## ZrRuFeGe [F-43m]
SevenNet-0 (machine-learned potential) results
elastic constant C11: 184.5 GPa
elastic constant C12: 154.7 GPa
elastic constant C44: -61.96 GPa

## W₅Ta₄ [I4/mmm, tetragonal]
DFT (r2SCAN) results
density of states within about 0.2 eV of the Fermi level: 0.597 states/eV per atom
shear modulus (Hill average): 87.43 GPa
Young's modulus (Hill average): 236.1 GPa
elastic constant C11: 403.2 GPa
elastic constant C12: 201.4 GPa
elastic constant C13: 181.8 GPa

## Y₄SbTe₃S [Cm, monoclinic], on the lattice of Sc4SbTe3S
DFT (r2SCAN) results
mean distance to the nearest neighbour: 2.833 Å
mean distance from the Y site to its 6 nearest neighbours: 2.904 Å

## C₆H₆IP [P2₁/m, monoclinic]
DFT (LDA) results
mean electron mass: 1.37 electron masses

## Ti₇Sb [I4/mmm, tetragonal]
PET-MAD-S 1.6 (machine-learned potential) results
remark: without LO-TO splitting
top optical phonon: 248 cm⁻¹

## CBrAs [R3m], -1.5% biaxial strain in the (0001) plane
r2SCAN+D3(BJ) results
volume: 28.9 Å³ per atom

## Rb2PbF2I4 [I4/mmm], on the lattice of Cs2PbF2I4
DFT-PBEsol results
remark: doubtful: the gap is so narrow that the bands may be inverted
mean electron mass: 0.34 electron masses

## Sc₃GeN₂ [P6₃/mmc, hexagonal], at 1.5 GPa
AM05 results
density of states within about 0.4 eV of the Fermi level: 0.204 states/eV per atom

## Sn₂CdPb₂S₅ [R-3m, rhombohedral]
DFT (r2SCAN) results
energy of formation: -0.56 eV per atom

## TiSnS2Se2 [Cm]
HSE06+D3(BJ) results
energy of formation: -0.90 eV per atom

## ordered Sn₀.₅Si₆.₅C [P-42m, tetragonal]
GFN1-xTB (tight binding) results
elastic constant C44: 58.19 GPa
Poisson's ratio (Hill average): 0.305
Vickers hardness (empirical estimate): 6.978 GPa
longitudinal speed of sound in a polycrystal: 7.773 km/s
transverse speed of sound in a polycrystal: 4.114 km/s
elastic Debye temperature: 510.4 K

## GaHfS₂ [R-3m, rhombohedral]
DFT (r2SCAN) results
elastic constant C13: 3.85 GPa
elastic constant C33: 74.65 GPa
elastic constant C44: 3.17 GPa
Poisson's ratio (Hill average): 0.315

## NiMnS₂ [P-4m2, tetragonal]
r2SCAN+rVV10 results
volume: 16.0 Å³ per atom

## PtNbS₂TeSe [P1, triclinic], P1 order with 60% unlike pairs
rev-vdW-DF2 results
volume: 21.6 Å³ per atom

## stibnite-type bismuth sulphide, at 4 GPa
rev-vdW-DF2 results
calculated smallest direct gap: 1.063 eV
experimental value: Bi2S3 (Pnma): smallest direct gap = 1.7 eV (electrodeposited film)

## AlAu₂Li [Fm-3m, cubic]
PET-OMAD-S (machine-learned potential) results
volume: 14.9 Å³ per atom

## CdCu₂S₄ [I4₁/a, tetragonal]
PBEsol+DMFT results
largest lasting moment of a d shell in the paramagnet: 0.008 μB
largest instantaneous moment of a d shell: 0.419 μB
mass enhancement of the quasiparticles: 1.001

## ordered PbZnSe₁.₅Te₀.₅ [P3m1, trigonal]
BEEF-vdW results
calculated smallest direct gap: 1.051 eV

## Ru₈Si [I4/mmm, tetragonal], +2.4% uniaxial strain along [110]
GFN1-xTB (tight binding) results
volume: 14.4 Å³ per atom

## OsP₄ (osmium tetraphosphide) [C222₁, orthorhombic]
HSE12 results
calculated smallest direct gap: 2.100 eV
hole mass (harmonic mean over directions): 0.382 m_e
experimental value: OsP4 (h, triclinic, P-1): band gap = 0.6 eV (powder, 450 to 500 K, thermal gap, twice the resistivity activation energy, resistivity vs temperature)

## Zn₃Pb₂S₂Se₃ [Imm2, orthorhombic]
DFT-PBEsol results
energy of formation: -0.50 eV per atom

## Cu₂Pt₃Ba [P6/mmm, hexagonal]
MACE-MPA-0 (machine-learned potential) results
shear modulus (Hill average): 50.24 GPa
Young's modulus (Hill average): 131.6 GPa
elastic constant C11: 179.6 GPa
elastic constant C12: 80.00 GPa
elastic constant C13: 80.46 GPa
elastic constant C33: 199.7 GPa

## R-diniobium pentoxide, +1.2% uniaxial strain along [001]
DFT (r2SCAN) results
mean electron mass: 0.72 electron masses
experimental value: unstrained Nb2O5 (phase not stated): electron mass = 3 m_e (density-of-states)

## TlMoOF₂ [P4/mmm, tetragonal]
LAK results
remark: doubtful
largest spin moment on one atom: 1.632 μB